| formula | system | functional | shortest Zn-Rh contact [Å] | Bader charge of the Zn solute [e] | change in grain boundary normal expansion with respect to the clean boundary [Å] |
|---|---|---|---|---|---|
| Zn-decorated Σ3(112)/[1-10] STGB in fcc-Rh | on Rh sites, solute coverage 1.41 atoms/nm² | r²SCAN | 2.58 | 0.47 | -0.01 |